{"compound": "wz-GaN with a cation-site In concentration of 33.3%", "system": "(0001) film, εxx = εyy = +3%, single SQS cell (Ga32In16N48), single ferroelectric domain", "method": "PBEsol", "remark": "not checked against measurements", "e33 [C/m²]": 1.35, "e31 [C/m²]": -0.22, "e15 [C/m²]": -0.19, "thin-film piezoelectric stress constant e31,f (clamped) [C/m²]": -0.65}
{"compound": "wurtzite Al0.75Sc0.25N with Gd on 16.7% of the cation sites", "system": "stress-free, one quasi-random Al28Sc12Gd8N48 cell, single domain", "method": "r²SCAN", "remark": "not checked against measurements", "e33 [C/m²]": 2.26, "e31 [C/m²]": -0.69, "e15 [C/m²]": -0.31, "thin-film piezoelectric stress constant e31,f (clamped) [C/m²]": -2.05}
{"compound": "polar orthorhombic (Pca21) Hf0.5Zr0.5O2 with Ca on 6.25% of the cation sites and compensating vacancies on 3.12% of the O sites", "system": "(001) film at 0% biaxial strain, one quasi-random Hf15Zr15Ca2O62 cell, single domain, axis 1 the long one and 3 along the polarization as counted from fluorite", "method": "r²SCAN", "remark": "not checked against measurements", "e33 [C/m²]": -1.02, "e31 [C/m²]": -1.16, "e32 [C/m²]": -1.52, "e15 [C/m²]": -0.21, "e24 [C/m²]": 0.58}
{"compound": "Zn,O-codoped wurtzite GaN with 8.33% of the cation sites occupied by Zn and 8.33% of the anion sites by O", "system": "σ = 0, monodomain, single SQS configuration, Ga44Zn4N44O4", "method": "r²SCAN", "remark": "not checked against measurements", "e33 [C/m²]": 0.75, "e31 [C/m²]": -0.41, "e15 [C/m²]": -0.29, "thin-film piezoelectric stress constant e31,f (clamped) [C/m²]": -0.60}
{"compound": "polar Pca2₁ phase of HfO2 with 3.12 cat.% Mg and compensating vacancies on 1.56% of O sites", "system": "(001) layer strained biaxially by -1%, random alloy modelled by a single Hf31MgO63 SQS, no domain walls, long axis as 1 and polarization direction as 3, fluorite taken as the nonpolar reference", "method": "r2SCAN+rVV10", "remark": "not checked against measurements", "e33 [C/m²]": -0.95, "e31 [C/m²]": -1.01, "e32 [C/m²]": -1.37, "e15 [C/m²]": -0.11, "e24 [C/m²]": 0.69}
{"compound": "C/O co-substituted wurtzite-type Al0.75Sc0.25N with anion fractions x_C = 4.17% and x_O = 4.17%", "system": "σ = 0, monodomain, single SQS configuration, Al36Sc12C2N44O2", "method": "LDA", "remark": "not checked against measurements", "e33 [C/m²]": 2.82, "e31 [C/m²]": -0.89, "e15 [C/m²]": -0.28, "thin-film piezoelectric stress constant e31,f (clamped) [C/m²]": -2.62}
{"compound": "orthorhombic Pca2_1 Hf0.5Zr0.5O2 doped with Si on 6.25% of the cation sites, with uncompensated vacancies on 3.12% of the O sites", "system": "unstressed, one Hf15Zr15Si2O62 special quasi-random structure, single-domain, long axis labelled 1, positive 3 along the polarization relative to the fluorite parent phase", "method": "r²SCAN", "remark": "not checked against measurements; the polar phase is strongly distorted; functionals disagree widely", "e33 [C/m²]": -1.70}
{"compound": "wurtzite ZnO with Ca on 25% of the cation sites", "system": "(0001) film at -1% biaxial strain, one quasi-random Zn36Ca12O48 cell, single domain", "method": "r²SCAN", "remark": "not checked against measurements", "e33 [C/m²]": 1.57, "e31 [C/m²]": -0.66, "e15 [C/m²]": -0.48, "thin-film piezoelectric stress constant e31,f (clamped) [C/m²]": -1.74}
{"compound": "polar orthorhombic (space group No. 29) HfO2 co-substituted with La (6.25% of cation sites) and Gd (6.25% of cation sites) plus compensating O-site vacancies (3.12% of O sites)", "system": "unstressed, one Hf28La2Gd2O62 special quasi-random structure, single-domain, long axis labelled 1, positive 3 along the polarization relative to the fluorite parent phase", "method": "HSE06", "remark": "not checked against measurements; the polar phase is strongly distorted", "e33 [C/m²]": -0.66, "e31 [C/m²]": -0.45, "e32 [C/m²]": -0.85, "e15 [C/m²]": 0.02, "e24 [C/m²]": 0.73}
{"compound": "wz-Ga0.75Sc0.25N with a cation-site B concentration of 8.33%", "system": "σ = 0, monodomain, single SQS configuration, Ga32Sc12B4N48", "method": "HSE06", "remark": "not checked against measurements", "e33 [C/m²]": 1.49, "e31 [C/m²]": -0.41, "e15 [C/m²]": -0.25, "thin-film piezoelectric stress constant e31,f (clamped) [C/m²]": -1.03}
{"compound": "wurtzite-structure Zn0.67Mg0.33O with 12.5% cation-site occupancy by yttrium and 6.25% charge-compensating metal-site vacancies", "system": "σ = 0, monodomain, single SQS configuration, Zn23Mg16Y6O48", "method": "HSE06", "remark": "not checked against measurements", "e33 [C/m²]": 1.66, "e31 [C/m²]": -0.51, "e15 [C/m²]": -0.43, "thin-film piezoelectric stress constant e31,f (clamped) [C/m²]": -1.47}
{"compound": "(Be, Ge)-codoped w-AlN with Be on 16.7% and Ge on 16.7% of cation sites", "system": "σ = 0, monodomain, single SQS configuration, Al32Be8Ge8N48", "method": "LDA", "remark": "not checked against measurements", "e33 [C/m²]": 1.33, "e31 [C/m²]": -0.52, "e15 [C/m²]": -0.30, "thin-film piezoelectric stress constant e31,f (clamped) [C/m²]": -0.89}
{"compound": "ZrO2 (polar orthorhombic, No. 29) doped with Sc on 6.25% of cation sites and F on 3.12% of anion sites", "system": "unstressed, one Zr30Sc2O62F2 special quasi-random structure, single-domain, long axis labelled 1, positive 3 along the polarization relative to the fluorite parent phase", "method": "LDA", "remark": "not checked against measurements", "e33 [C/m²]": -1.62, "e31 [C/m²]": -1.18, "e32 [C/m²]": -1.64, "e15 [C/m²]": -0.20, "e24 [C/m²]": 0.70}
{"compound": "polar orthorhombic (Pca21) HfO2 with Ba on 3.12% of the cation sites and compensating vacancies on 1.56% of the O sites", "system": "(001) film at 0% biaxial strain, one quasi-random Hf31BaO63 cell, single domain, axis 1 the long one and 3 along the polarization as counted from fluorite", "method": "r2SCAN+rVV10", "remark": "not checked against measurements", "e33 [C/m²]": -1.41, "e31 [C/m²]": -1.58, "e32 [C/m²]": -1.61, "e15 [C/m²]": -0.25, "e24 [C/m²]": 0.55}
{"compound": "noncentrosymmetric orthorhombic Pca2₁ polymorph of ZrO2", "system": "monodomain (001) film at a biaxial strain of +2%, Voigt axes set with 1 on the long axis and 3 on the polarization vector counted from the fluorite structure", "method": "LDA", "remark": "not checked against measurements", "e33 [C/m²]": -2.35, "e31 [C/m²]": -2.21, "e32 [C/m²]": -1.93, "e15 [C/m²]": -0.44, "e24 [C/m²]": 0.63}
{"compound": "noncentrosymmetric orthorhombic Pca2₁ polymorph of Hf0.5Zr0.5O2", "system": "(001) layer strained biaxially by +2%, random alloy modelled by a single Hf16Zr16O64 SQS, no domain walls, long axis as 1 and polarization direction as 3, fluorite taken as the nonpolar reference", "method": "PBEsol", "remark": "not checked against measurements", "e33 [C/m²]": -2.08, "e31 [C/m²]": -2.82, "e32 [C/m²]": -1.91, "e15 [C/m²]": -0.56, "e24 [C/m²]": 0.56}
{"compound": "wurtzite AlN with Ca on 33.3% of the cation sites and Ta on 16.7% of the cation sites", "system": "stress-free, one quasi-random Al24Ca16Ta8N48 cell, single domain", "method": "PBEsol", "remark": "not checked against measurements; functionals disagree widely", "e33 [C/m²]": 2.27}
{"compound": "wurtzite Zn0.67Mg0.33O with Li on 4.17% of the cation sites and compensating vacancies on 2.08% of the O sites", "system": "stress-free, one quasi-random Zn30Mg16Li2O47 cell, single domain", "method": "HSE06", "remark": "not checked against measurements", "e33 [C/m²]": 1.35, "e31 [C/m²]": -0.55, "e15 [C/m²]": -0.40, "thin-film piezoelectric stress constant e31,f (clamped) [C/m²]": -1.25}
{"compound": "Pca21-phase ZrO2 with lanthanum on 6.25% of its cation sites, 1.56% of its O sites vacant to compensate and a further 1.56% vacant without compensation", "system": "unstressed, one Zr30La2O62 special quasi-random structure, single-domain, long axis labelled 1, positive 3 along the polarization relative to the fluorite parent phase", "method": "PBEsol", "remark": "not checked against measurements; the gap is narrow, which makes responses unsure", "e33 [C/m²]": -1.75, "e31 [C/m²]": -1.42, "e32 [C/m²]": -1.87, "e15 [C/m²]": -0.27, "e24 [C/m²]": 0.71}
{"compound": "(Zn, Zr)-codoped w-AlN with Zn on 16.7% and Zr on 16.7% of cation sites", "system": "(0001) film, εxx = εyy = 0%, single SQS cell (Al32Zn8Zr8N48), single ferroelectric domain", "method": "LDA", "remark": "not checked against measurements", "e33 [C/m²]": 2.33, "e31 [C/m²]": -0.76, "e15 [C/m²]": -0.36, "thin-film piezoelectric stress constant e31,f (clamped) [C/m²]": -1.96}
{"compound": "wurtzite AlN with Mg and Hf substituting for 12.5% and 12.5% of all cations, respectively, and confined to every second (0001) plane", "system": "σ = 0, Al36Mg6Hf6N48 supercell, monodomain", "method": "PBEsol", "remark": "not checked against measurements", "e33 [C/m²]": 1.84, "e31 [C/m²]": -0.62, "e15 [C/m²]": -0.37, "thin-film piezoelectric stress constant e31,f (clamped) [C/m²]": -1.43}
{"compound": "(Mg, Hf)-codoped w-AlN with Mg on 8.33% and Hf on 8.33% of cation sites", "system": "σ = 0, monodomain, single SQS configuration, Al40Mg4Hf4N48", "method": "HSE06", "remark": "not checked against measurements", "e33 [C/m²]": 1.92, "e31 [C/m²]": -0.66, "e15 [C/m²]": -0.31, "thin-film piezoelectric stress constant e31,f (clamped) [C/m²]": -1.41}
{"compound": "polar Pca2₁ phase of ZrO2 with 6.25 cat.% La and compensating vacancies on 1.56% of O sites", "system": "(111) layer strained biaxially by +2%, random alloy modelled by a single Zr30La2O63 SQS, no domain walls, long axis as 1 and polarization direction as 3, fluorite taken as the nonpolar reference", "method": "r2SCAN+rVV10", "remark": "not checked against measurements", "e33 [C/m²]": -1.74, "e31 [C/m²]": -2.95, "e32 [C/m²]": -2.60, "e15 [C/m²]": -0.40, "e24 [C/m²]": 0.71}
{"compound": "polar o-phase (Pca21) HfO2 containing uncompensated O vacancies at a site concentration of 4.69%", "system": "σ = 0, Hf32O61 simulation cell, monodomain, direction 1 = longest axis, direction 3 = +P defined from the fluorite structure", "method": "HSE06", "remark": "not checked against measurements", "e33 [C/m²]": -1.57, "e31 [C/m²]": -1.58, "e32 [C/m²]": -1.33, "e15 [C/m²]": -0.22, "e24 [C/m²]": 0.57}
{"compound": "germanium-doped Hf0.5Zr0.5O2 in the polar Pca2_1 phase, Ge on 6.25% of cation sites", "system": "(001) layer strained biaxially by +1%, random alloy modelled by a single Hf15Zr15Ge2O64 SQS, no domain walls, long axis as 1 and polarization direction as 3, fluorite taken as the nonpolar reference", "method": "r2SCAN+rVV10", "remark": "not checked against measurements", "e33 [C/m²]": -2.06, "e31 [C/m²]": -2.92, "e32 [C/m²]": -1.86, "e15 [C/m²]": -0.57, "e24 [C/m²]": 0.73}
{"compound": "wz-AlN with a cation-site Y concentration of 16.7%", "system": "(0001) film, εxx = εyy = -3%, single SQS cell (Al40Y8N48), single ferroelectric domain", "method": "LDA", "remark": "not checked against measurements", "e33 [C/m²]": 1.27, "e31 [C/m²]": -0.88, "e15 [C/m²]": -0.71, "thin-film piezoelectric stress constant e31,f (clamped) [C/m²]": -1.37}
{"compound": "titanium-doped HfO2 in the polar Pca2_1 phase, Ti on 3.12% of cation sites", "system": "unstressed, one Hf31TiO64 special quasi-random structure, single-domain, long axis labelled 1, positive 3 along the polarization relative to the fluorite parent phase", "method": "r²SCAN", "remark": "not checked against measurements", "e33 [C/m²]": -1.43, "e31 [C/m²]": -2.27, "e32 [C/m²]": -1.68, "e15 [C/m²]": -0.40, "e24 [C/m²]": 0.62}
{"compound": "wz-GaN with a cation-site In concentration of 8.33%", "system": "σ = 0, monodomain, single SQS configuration, Ga44In4N48", "method": "LDA", "remark": "not checked against measurements", "e33 [C/m²]": 0.86, "e31 [C/m²]": -0.48, "e15 [C/m²]": -0.33, "thin-film piezoelectric stress constant e31,f (clamped) [C/m²]": -0.71}
{"compound": "wz-AlN with a cation-site In concentration of 16.7%", "system": "(0001) film, εxx = εyy = -3%, single SQS cell (Al40In8N48), single ferroelectric domain", "method": "r²SCAN", "remark": "not checked against measurements", "e33 [C/m²]": 0.87, "e31 [C/m²]": -0.76, "e15 [C/m²]": -0.55, "thin-film piezoelectric stress constant e31,f (clamped) [C/m²]": -0.98}
{"compound": "wz-GaN with a cation-site La concentration of 25%", "system": "σ = 0, monodomain, single SQS configuration, Ga36La12N48", "method": "PBEsol", "remark": "not checked against measurements", "e33 [C/m²]": 1.10, "e31 [C/m²]": -0.77, "e15 [C/m²]": -0.54, "thin-film piezoelectric stress constant e31,f (clamped) [C/m²]": -1.24}
{"compound": "polar Pca2₁ phase of ZrO2 with 6.25 cat.% Al and compensating vacancies on 1.56% of O sites", "system": "(111) layer strained biaxially by -1%, random alloy modelled by a single Zr30Al2O63 SQS, no domain walls, long axis as 1 and polarization direction as 3, fluorite taken as the nonpolar reference", "method": "r2SCAN+rVV10", "remark": "not checked against measurements; the polar phase is strongly distorted; functionals disagree widely", "e33 [C/m²]": -2.24}
{"compound": "HfO2 (polar orthorhombic, No. 29) doped with Lu and Ta on 3.12% and 3.12% of the cation sites respectively", "system": "unstressed, one Hf30LuTaO64 special quasi-random structure, single-domain, long axis labelled 1, positive 3 along the polarization relative to the fluorite parent phase", "method": "r2SCAN+rVV10", "remark": "not checked against measurements", "e33 [C/m²]": -1.40, "e31 [C/m²]": -1.63, "e32 [C/m²]": -1.45, "e15 [C/m²]": -0.24, "e24 [C/m²]": 0.65}